{"compound": "CaSe₃Zn₂", "space_group": "Cc", "method": "DFT-r2SCAN", "theoretical least direct gap [eV]": 2.27}
{"compound": "SrTe₅Th₂", "space_group": "P2₁/c", "method": "DFT-HSE06", "theoretical least direct gap [eV]": 1.44}
{"compound": "Hf₃O₈Sn", "space_group": "P1", "method": "DFT-HSE06", "theoretical least direct gap [eV]": 5.43, "density [g/cm³]": 9.30, "energy above competing phases [meV/atom]": 36}
{"compound": "GeO₄Zr", "space_group": "I4₁/amd", "method": "DFT-HSE06", "theoretical least direct gap [eV]": 6.31}
{"compound": "Na₃O₄Ta", "space_group": "P4̄3n", "method": "DFT-HSE06", "theoretical least direct gap [eV]": 5.26, "theoretical band gap with spin-orbit coupling [eV]": 5.26, "density [g/cm³]": 4.36, "energy above competing phases [meV/atom]": 107}
{"compound": "CdInPS", "space_group": "R3m", "method": "DFT-HSE06", "theoretical least direct gap [eV]": 1.53, "theoretical band gap with spin-orbit coupling [eV]": 1.48, "density [g/cm³]": 4.70, "energy above competing phases [meV/atom]": 14}
{"compound": "Cu2FeGeS4", "space_group": "I-42m", "method": "DFT-HSE06", "theoretical least direct gap [eV]": 2.23, "theoretical band gap with spin-orbit coupling [eV]": 1.92}
{"compound": "Ag2Ga2SeS3", "space_group": "C2", "method": "DFT-HSE06", "theoretical least direct gap [eV]": 2.03}
{"compound": "KLiS", "space_group": "P6₃/mmc", "method": "DFT-HSE06", "theoretical least direct gap [eV]": 3.84}
{"compound": "ordered AgGaTe₀.₅S₁.₅", "space_group": "C2", "method": "DFT-HSE06", "theoretical least direct gap [eV]": 1.92}
{"compound": "Bi₄F₂OSr₈", "space_group": "I4/mmm", "method": "DFT-HSE06", "theoretical least direct gap [eV]": 1.46}
{"compound": "Ag₂GeHgSe₄", "space_group": "I4̄2m", "method": "r²SCANh", "theoretical least direct gap [eV]": 0.50, "density [g/cm³]": 6.31, "energy above competing phases [meV/atom]": 6}
{"compound": "Cd₃O₄Sr", "space_group": "Cmmm", "method": "r²SCAN0", "theoretical least direct gap [eV]": 2.56, "density [g/cm³]": 7.43, "energy above competing phases [meV/atom]": 24}
{"compound": "CFPa", "space_group": "R3̄m", "method": "DFT-HSE06", "theoretical least direct gap [eV]": 1.41}
{"compound": "AgInTe₄Zn₂", "space_group": "I4̄", "method": "r²SCAN+rVV10", "theoretical least direct gap [eV]": 0.87}
{"compound": "Cu₂GeSe₃TeZn", "space_group": "Cm", "method": "DFT-HSE06", "theoretical least direct gap [eV]": 0.63}
{"compound": "AsSbSnZn", "space_group": "Cc", "method": "DFT-HSE06", "theoretical least direct gap [eV]": 0.52, "theoretical band gap with spin-orbit coupling [eV]": 0.37}
{"compound": "FeAs2", "space_group": "Pnnm", "method": "DFT-HSE06", "theoretical least direct gap [eV]": 1.73}
{"compound": "Cr₈O₂₁", "space_group": "P1̄", "method": "r²SCAN+U", "theoretical least direct gap [eV]": 1.56}
{"compound": "Bi₃O₁₂SbW₂", "space_group": "P1", "method": "DFT-HSE06", "theoretical least direct gap [eV]": 2.96}
{"compound": "Gd₂Se₄Sr", "space_group": "I4̄2d", "method": "DFT-HSE06", "theoretical least direct gap [eV]": 2.57, "theoretical band gap with spin-orbit coupling [eV]": 2.36}
{"compound": "K3AlO3", "space_group": "C2/m", "method": "DFT-HSE06", "theoretical least direct gap [eV]": 4.54, "density [g/cm³]": 2.62, "energy above competing phases [meV/atom]": -22}
{"compound": "CuS₃TiTl", "space_group": "P2₁/m", "method": "DFT-HSE06", "theoretical least direct gap [eV]": 1.10}
{"compound": "stannite CdCu₂SiTe₄", "space_group": "I4̄2m", "method": "r²SCANh", "theoretical least direct gap [eV]": 1.32, "density [g/cm³]": 5.78, "energy above competing phases [meV/atom]": -4, "measured": "density 5.86 g/cm³ (stannite, 300 K, X-ray)"}